Compound & System & Functional & Remark & Result \\
\hline
a bilayer of ZrSSe (Se-Zr-S from the bottom) on ZrSSe (S-Zr-Se from the bottom) midway between AbC AbC and AbC BcA stacking & sites lettered from the bottom, anions in capitals & r²SCAN+rVV10 & not checked against measurements & energy relative to AbC AbC stacking 27.30 meV per unit cell; interlayer spacing between the facing atomic planes 3.255 Å \\
SnSSe-on-ZrS$_2$ heterobilayer at a fractional upper-layer shift of 1/6 of the long unit-cell diagonal from the AbC CaB registry, SnSSe ordered S-Sn-Se bottom to top & sites lettered from the bottom, anions upper-case, strained to a shared lattice, AbC AbC at 1/3 & r²SCAN+rVV10 & not checked against measurements & energy relative to AbC AbC stacking 49.33 meV per unit cell; interlayer spacing between the facing atomic planes 3.379 Å; electrostatic potential step (vacuum above minus below) 365.9 mV \\
monolayer MgBr$_2$ on monolayer SnSe$_2$ (parallel, AbC BcA stacking) & bottom-up stacking notation, uppercase anions, strained into a commensurate 1×1 cell & optB86b-vdW & not checked against measurements; sensitive to the choice of valence shells & energy relative to AbC AbC stacking 5.15 meV per unit cell; interlayer spacing between the facing atomic planes 3.246 Å \\
PtSSe on HfS$_2$ with the S plane at the interface (S-Pt-Se upward), midway between AbC AbC and AbC BcA stacking & bottom-up stacking notation, uppercase anions, strained into a commensurate 1×1 cell & DFT (LDA) & not checked against measurements & energy relative to AbC AbC stacking 42.78 meV per unit cell; interlayer spacing between the facing atomic planes 2.897 Å; electrostatic potential step (vacuum above minus below) 634.8 mV \\
a parallel bilayer of MgBr2 on HfSe2 in AbC BcA stacking & sites lettered from the bottom, anions in capitals, strained to a common lattice & r²SCAN+rVV10 & not checked against measurements & energy relative to AbC AbC stacking 7.82 meV per unit cell; interlayer spacing between the facing atomic planes 3.310 Å; electrostatic potential step (vacuum above minus below) 68.5 mV; interlayer shear mode of rigid layers 11.8 cm-1; interlayer breathing mode of rigid layers 28.6 cm-1; electron transfer from the lower layer to the upper -1.65 ×10¹² cm⁻² \\
ZrSSe on SnSe$_2$ with the S plane at the interface (S-Zr-Se upward), AbC BcA stacking & bottom-up stacking notation, uppercase anions, strained into a commensurate 1×1 cell & rev-vdW-DF2 & not checked against measurements; sensitive to the choice of valence shells & energy relative to AbC AbC stacking 19.36 meV per unit cell; interlayer spacing between the facing atomic planes 3.087 Å \\
parallel bilayer of MgBr2 in AbC CaB stacking & stacking written from the bottom layer up, anion sites capitalized & optB86b-vdW & not checked against measurements; sensitive to the choice of valence shells & energy relative to AbC AbC stacking 56.53 meV per unit cell; interlayer spacing between the facing atomic planes 3.811 Å \\
SnSSe on HfSe$_2$ with the Se plane at the interface (Se-Sn-S upward), AbC BcA stacking & bottom-up stacking notation, uppercase anions, strained into a commensurate 1×1 cell & optB86b-vdW & not checked against measurements; sensitive to the choice of valence shells & energy relative to AbC AbC stacking 16.74 meV per unit cell; interlayer spacing between the facing atomic planes 3.133 Å \\
a bilayer of PtSSe (S-Pt-Se from the bottom) on PtS2 in AbC CaB stacking & sites lettered from the bottom, anions in capitals, strained to a common lattice & optB86b-vdW & not checked against measurements; sensitive to the choice of valence shells & energy relative to AbC AbC stacking 144.04 meV per unit cell; interlayer spacing between the facing atomic planes 3.598 Å \\
SnSSe on SnSe$_2$ with the Se plane at the interface (Se-Sn-S upward), midway between AbC AbC and AbC BcA stacking & bottom-up stacking notation, uppercase anions, strained into a commensurate 1×1 cell & HSE06-D3(BJ) on r²SCAN+rVV10 geometries & not checked against measurements; sensitive to the layer spacing, which this method didn't relax & energy relative to AbC AbC stacking 36.15 meV per unit cell \\
a parallel bilayer of CdBr2 with its upper layer shifted 5/12 of the cell's long diagonal from AbC CaB stacking & sites lettered from the bottom, anions in capitals, AbC AbC is at 1/3 & r²SCAN+rVV10 & not checked against measurements & energy relative to AbC AbC stacking 7.72 meV per unit cell; interlayer spacing between the facing atomic planes 3.256 Å \\
ZrSSe on PtSe$_2$ with the S plane at the interface (S-Zr-Se upward), midway between AbC AbC and AbC BcA stacking & bottom-up stacking notation, uppercase anions, strained into a commensurate 1×1 cell & DFT (LDA) & not checked against measurements & energy relative to AbC AbC stacking 38.41 meV per unit cell; interlayer spacing between the facing atomic planes 2.923 Å; electrostatic potential step (vacuum above minus below) -151.6 mV \\
a parallel bilayer of MgCl2 on PtS2 in AbC BcA stacking & sites lettered from the bottom, anions in capitals, strained to a common lattice & HSE06-D3(BJ) on r²SCAN+rVV10 geometries & not checked against measurements; sensitive to the layer spacing, which this method didn't relax & energy relative to AbC AbC stacking 3.93 meV per unit cell \\
a bilayer of ZrSSe (S-Zr-Se from the bottom) on HfSe2 in AbC BcA stacking & sites lettered from the bottom, anions in capitals, strained to a common lattice & r²SCAN+rVV10 & not checked against measurements & energy relative to AbC AbC stacking 22.86 meV per unit cell; interlayer spacing between the facing atomic planes 3.196 Å; electrostatic potential step (vacuum above minus below) -116.7 mV; interlayer shear mode of rigid layers 10.4 cm-1; interlayer breathing mode of rigid layers 29.5 cm-1; electron transfer from the lower layer to the upper 1.28 ×10¹² cm⁻² \\
parallel bilayer of MgI2 midway between AbC AbC and AbC BcA stacking & stacking written from the bottom layer up, anion sites capitalized & r²SCAN+rVV10 & not checked against measurements & energy relative to AbC AbC stacking 14.23 meV per unit cell; interlayer spacing between the facing atomic planes 3.709 Å \\
a parallel bilayer of CdI2-type ZnCl2 on HfS2 midway between AbC AbC and AbC BcA stacking & sites lettered from the bottom, anions in capitals, strained to a common lattice & HSE06-D3(BJ) on r²SCAN+rVV10 geometries & not checked against measurements; sensitive to the layer spacing, which this method didn't relax & energy relative to AbC AbC stacking 19.72 meV per unit cell \\